Within DFT-PBE, K6BiSbS8 (Cm) is found to have a mean electron mass of 0.86 m_e. CuMgZnGaS4 (No. 82) was studied in DFT-PBEsol, where its mean electron mass equals 0.18 m_e. Within rev-vdW-DF2, WMo2S3Se3 (Cm) (remark: doubtful) is found to have a mean electron mass of 0.55 m_e. Within DFT-PBE, spinel CdIn2O4 is found to have a mean electron mass of 0.15 m_e.